Calculated properties

## monoclinic La₅GeS₅ in C2/m, No. 12
r2SCAN+rVV10 results
ε′(633 nm): 4.2
dielectric loss factor ε″ at 633 nm wavelength: 3.8

## monoclinic La₂PtGe in P2₁/m, No. 11
DFT (r2SCAN) results
ε′(633 nm): 0.38
dielectric loss factor ε″ at 633 nm wavelength: 19

## Sr2Mg7 in R-3m
DFT (r2SCAN) results
ε′(633 nm): -15
dielectric loss factor ε″ at 633 nm wavelength: 13

## orthorhombic Ni₂GeTe in Pmmn, No. 59
DFT (r2SCAN) results
ε′(633 nm): -8.7
dielectric loss factor ε″ at 633 nm wavelength: 15

## tetragonal Ni₅InTe in P4/mmm, No. 123
DFT (r2SCAN) results
ε′(633 nm): -11
dielectric loss factor ε″ at 633 nm wavelength: 16

## tetragonal Hf₄ZrPd in P4/mmm, No. 123
DFT (r2SCAN) results
ε′(633 nm): -4.2
dielectric loss factor ε″ at 633 nm wavelength: 20

## La2RhPd in C2/m
DFT (r2SCAN) results
ε′(633 nm): 4.3
dielectric loss factor ε″ at 633 nm wavelength: 22

## tetragonal La₂Pt₄InGa₃ in P-4m2, No. 115
DFT (r2SCAN) results
ε′(633 nm): -3.7
dielectric loss factor ε″ at 633 nm wavelength: 13

## tetragonal MnIrO₄ in I4₁md, No. 109
r2SCAN+U results
ε′(633 nm): 5.5
dielectric loss factor ε″ at 633 nm wavelength: 4.3

## monoclinic Ti₂TeS₂ in P2₁/m, No. 11
DFT (r2SCAN) results
ε′(633 nm): 4.1
dielectric loss factor ε″ at 633 nm wavelength: 8.7

## monoclinic CuCoS₄ in P2/m, No. 10
DFT (r2SCAN) results
ε′(633 nm): 4.3
dielectric loss factor ε″ at 633 nm wavelength: 4.2

## LaPtAl11 in C2/m
DFT (r2SCAN) results
ε′(633 nm): -27
dielectric loss factor ε″ at 633 nm wavelength: 29

## tetragonal Sr₂Pt₃AuSb₄ in P-4m2, No. 115
DFT (r2SCAN) results
ε′(633 nm): -2.2
dielectric loss factor ε″ at 633 nm wavelength: 11

## monoclinic Y₂IrGa in P2₁/m, No. 11
DFT (r2SCAN) results
ε′(633 nm): -3.1
dielectric loss factor ε″ at 633 nm wavelength: 15

## orthorhombic Sr₃Pd₂Au₂Sn₄ in Immm, No. 71
DFT (r2SCAN) results
ε′(633 nm): -5.4
dielectric loss factor ε″ at 633 nm wavelength: 8.9

## monoclinic PdAuGe₂ in P2₁/m, No. 11
DFT (r2SCAN) results
ε′(633 nm): -11
dielectric loss factor ε″ at 633 nm wavelength: 25